Computed values

Q: What does RPBE//rev-vdW-DF2 give for the decomposition of the NO adsorbate to N and O adatoms on silicon-terminated TaSi2(10-12) (remark: not checked against measurements; the surface itself rearranges)?
A: The reaction energy with each species adsorbed separately is -3.14 eV.